DFT results

[r²SCAN] ordered SrHf0.5Ti0.5O3 (P4/mmm, #123), at 5 GPa: 50th-percentile optical transition energy = 8.051 eV
[MGGAC] Pb2Hf2ZrO8 (C2/m, #12), at 20 GPa: 50th-percentile optical transition energy = 8.088 eV
[GW (G0W0@r2SCAN)] LaAlSe2 (Cm, #8), at 1.5 GPa: 50th-percentile optical transition energy = 4.840 eV
[r²SCAN] Li2TaBiO6 (R3, #146), +4.5% shear strain between [0001] and [11-20]: 50th-percentile optical transition energy = 6.288 eV, strain energy per atom = 7.099 meV/atom, shear stress = 4.598 GPa
[r²SCAN] Rb2AgLuF6 (Fm-3m, #225): 50th-percentile optical transition energy = 13.97 eV
[B1WC] ordered Zn0.5Hg0.5S0.25Se0.5Te0.25 (Amm2, #38) (remark: doubtful: the run may have ended in a false, metastable or unconverged electronic or spin state): 50th-percentile optical transition energy = 3.878 eV
[r²SCAN] MgCd2Zn2O5 (I-4m2), +0.8% biaxial strain in the (001) plane: 50th-percentile optical transition energy = 6.331 eV, strain energy per atom = 0.359 meV/atom, mean in-plane stress (negative in compression) = 0.546 GPa
[r²SCAN] MgC2 (P42/mnm), -0.8% biaxial strain in the (001) plane: 50th-percentile optical transition energy = 7.069 eV, strain energy per atom = 1.257 meV/atom, mean in-plane stress (negative in compression) = -1.960 GPa
[evGW@r2SCAN] H4Pb2CuO4Cl2 (P4mm, #99): 50th-percentile optical transition energy = 12.91 eV
[HSE06] BiSbO4 (Cmmm, #65): 50th-percentile optical transition energy = 7.505 eV
[r²SCAN] anatase (TiO2), -1% uniaxial strain along [100]: 50th-percentile optical transition energy = 5.914 eV, strain energy per atom = 0.977 meV/atom, stress along the uniaxial loading direction (positive for tension) = -2.609 GPa
[TASK] HfOI2 (R3m, #160), at 1.5 GPa: 50th-percentile optical transition energy = 6.399 eV
[TASK] AuTlI4 (C2/m, #12), at 2 GPa: 50th-percentile optical transition energy = 2.134 eV
[TASK] SiSe2 (Ibam, #72), at 4 GPa: 50th-percentile optical transition energy = 7.457 eV
[r²SCAN] CdPbHg6Se8 (Pm): 50th-percentile optical transition energy = 3.495 eV
[AK13] CaGaNO (Pca2_1, #29): 50th-percentile optical transition energy = 8.688 eV
[r²SCAN] quartz (SiO2) (P3_221, #154), +1.2% shear strain between [11-20] and [0001]: 50th-percentile optical transition energy = 14.30 eV, strain energy per atom = 0.353 meV/atom, shear stress = 0.718 GPa
[r²SCAN] Cs3InF6 (I4/mmm, #139), on the lattice of Cs3TlF6: 50th-percentile optical transition energy = 13.96 eV
[r²SCAN] ordered CdPbSe1.5Te0.5 (P3m1, #156): 50th-percentile optical transition energy = 4.286 eV
[r²SCAN] KSbN2 (Fd-3m, #227): 50th-percentile optical transition energy = 5.671 eV
[PBEsol] ordered Rb2Na0.5Li0.5BP2 (Cm, #8), on the lattice of K4NaLiB2P4: 50th-percentile optical transition energy = 4.153 eV
[r²SCAN] Bi2AsS2 (C2/m, #12): 50th-percentile optical transition energy = 3.366 eV
[PBEsol] Rb2Ga2As2O (C2/m, #12), on the lattice of Rb2In2As2O: 50th-percentile optical transition energy = 3.067 eV
[HSE06] SrBi2TiO6 (R3, #146) (remark: doubtful: the result may have an error that comes from the set-up or the analysis): 50th-percentile optical transition energy = 7.093 eV
[HSE06+BSE] Cs2InH4F (P4/mmm, #123): 50th-percentile optical transition energy = 5.784 eV
[HSE06+BSE] Pb2GeO4 (I4/mmm): 50th-percentile optical transition energy = 5.854 eV
[rev-vdW-DF2] AgS2TaO7 (Cmcm, #63): 50th-percentile optical transition energy = 6.956 eV
[r²SCAN] ordered Al0.75Ga0.25N (Pm-3m, #221): 50th-percentile optical transition energy = 9.830 eV
[r²SCAN] double perovskite Sr2AlTaO6 (Fm-3m), +1.5% biaxial strain in the (110) plane: 50th-percentile optical transition energy = 9.549 eV, strain energy per atom = 6.032 meV/atom, mean in-plane stress (negative in compression) = 5.612 GPa
[r2SCAN+rVV10] ZnGeP2 (Pmn2_1, #31): 50th-percentile optical transition energy = 3.913 eV
[HSE06+BSE] InWN3 (Pmc2_1, #26), +3% biaxial strain in the (001) plane, other dimensions held: 50th-percentile optical transition energy = 4.306 eV
[evGW0@PBEsol] CSe (Pnma, #62), at 0.5 GPa (remark: doubtful: the result may owe much to the strain of another method's geometry): 50th-percentile optical transition energy = 7.708 eV